Calculated properties

[r²SCAN] amorphous indium-gallium oxide (1:2 In:Ga), Ga atom (bonded to 4 O; 2.95 Å from the defect) at an O vacancy holding two H (charge +2; as one H on metal and a hydroxyl; the missing O was bonded to 3 Ga; nearest metals Ga at 2.0 Å, Ga at 2.1 Å, Ga at 2.3 Å, Ga at 2.8 Å and Ga at 3.1 Å) (remark: not checked against measurements; a learned potential made the glass; without the cell's charged background, about 0.2 eV higher per unit of positive charge; with the core hole its sign may differ): initial-state Ga 1s core-level binding energy shift relative to the Ga average in the defect-free film = 0.28 eV, Ga 1s binding energy shift in the initial-state approximation, relative to the same atom without the defect = 0.18 eV
[r²SCAN] amorphous gallium-zinc oxide (1:1 Ga:Zn), Ga atom (bonded to 4 O; 2.73 Å from the defect) at an O vacancy (charge +2; the missing O was bonded to 2 Ga and 1 Zn; nearest metals Ga at 1.7 Å, Ga at 2.0 Å, Zn at 2.3 Å, Ga at 2.6 Å and Ga at 2.7 Å) (remark: not checked against measurements; a learned potential made the glass; without the cell's charged background, about 0.2 eV higher per unit of positive charge; with the core hole its sign may differ): initial-state Ga 1s core-level binding energy shift relative to the Ga average in the defect-free film = 0.32 eV, Ga 1s binding energy shift in the initial-state approximation, relative to the same atom without the defect = 0.18 eV
[r²SCAN] amorphous gallium-zinc oxide (5:1 Ga:Zn), Ga atom (bonded to 4 O; 3.39 Å from the defect) at an O vacancy holding two H (charge 0; as two H on metals; the missing O was bonded to 3 Ga; nearest metals Ga at 1.7 Å, Ga at 1.9 Å, Ga at 2.3 Å, Ga at 3.3 Å and Ga at 3.4 Å) (remark: not checked against measurements; a learned potential made the glass; with the core hole its sign may differ): initial-state Ga 1s core-level binding energy shift relative to the Ga average in the defect-free film = 0.29 eV, Ga 1s binding energy shift in the initial-state approximation, relative to the same atom without the defect = -0.06 eV
[r²SCAN] amorphous InGaZnO_x (In/Ga/Zn molar ratio 3/2/1), Ga atom (neighbours O at 1.83, 1.85 and 1.91 Å; H at 1.59 Å; nearest metal Zn at 3.08 Å; 1.59 Å from the defect) at interstitial H (charge -1; as H on metal; nearest metals Ga at 1.6 Å, In at 2.3 Å, Zn at 2.7 Å, In at 2.8 Å and In at 3.3 Å) (remark: not checked against measurements; a learned potential made the glass; usually not the lowest form at this charge; without the cell's charged background, about 0.2 eV higher per unit of positive charge; with the core hole its sign may differ): initial-state Ga 1s core-level binding energy shift relative to the Ga average in the defect-free film = 0.02 eV, Ga 1s binding energy shift in the initial-state approximation, relative to the same atom without the defect = -0.32 eV
[r²SCAN] amorphous InGaZnO_x (In/Ga/Zn molar ratio 3/1/1), Ga atom (bonded to 4 O; to 5 O without the defect; 3.92 Å from the defect) at an O vacancy (charge 0; the missing O was bonded to 2 In and 2 Zn; nearest metals In at 1.6 Å, In at 1.8 Å, Zn at 2.3 Å, Zn at 2.5 Å and Zn at 3.2 Å) (remark: not checked against measurements; a learned potential made the glass; includes a lasting rearrangement of the glass; with the core hole its sign may differ): initial-state Ga 1s core-level binding energy shift relative to the Ga average in the defect-free film = 0.30 eV, Ga 1s binding energy shift in the initial-state approximation, relative to the same atom without the defect = 0.09 eV
[r²SCAN] amorphous indium-gallium oxide (1:5 In:Ga), Ga atom (bonded to 4 O; to 5 O without the defect; 3.34 Å from the defect) at interstitial H (charge -1; as a hydroxyl; nearest metals Ga at 2.3 Å, Ga at 2.6 Å, In at 2.7 Å, Ga at 2.8 Å and Ga at 3.1 Å) (remark: not checked against measurements; a learned potential made the glass; metals trap two of the electrons, and in HSE06 such forms are almost never as stable as charge +1; without the cell's charged background, about 0.2 eV higher per unit of positive charge; with the core hole its sign may differ): initial-state Ga 1s core-level binding energy shift relative to the Ga average in the defect-free film = -0.04 eV, Ga 1s binding energy shift in the initial-state approximation, relative to the same atom without the defect = -0.22 eV
[r²SCAN] amorphous InGaZnO_x (In/Ga/Zn molar ratio 1/3/6), Ga atom (bonded to 4 O; 3.77 Å from the defect) at an O vacancy (charge +2; the missing O was bonded to 1 Ga and 3 Zn; nearest metals Ga at 2.0 Å, Zn at 2.1 Å, Zn at 2.7 Å, Zn at 2.8 Å and Ga at 3.4 Å) (remark: not checked against measurements; a learned potential made the glass; without the cell's charged background, about 0.2 eV higher per unit of positive charge; with the core hole its sign may differ): initial-state Ga 1s core-level binding energy shift relative to the Ga average in the defect-free film = 0.25 eV, Ga 1s binding energy shift in the initial-state approximation, relative to the same atom without the defect = 0.24 eV
[r²SCAN] amorphous In-Ga-Zn oxide (In:Ga:Zn = 2:1:1), Ga atom (bonded to 5 O; 3.96 Å from the defect) at interstitial H (charge -1; as a hydroxyl; nearest metals In at 2.4 Å, Ga at 2.5 Å, In at 2.8 Å, In at 2.8 Å and In at 3.2 Å) (remark: not checked against measurements; a learned potential made the glass; it may ionize in a larger cell; metals trap two of the electrons, and in HSE06 such forms are almost never as stable as charge +1; includes a lasting rearrangement of the glass; without the cell's charged background, about 0.2 eV higher per unit of positive charge; with the core hole its sign may differ): initial-state Ga 1s core-level binding energy shift relative to the Ga average in the defect-free film = -0.19 eV, Ga 1s binding energy shift in the initial-state approximation, relative to the same atom without the defect = 0.06 eV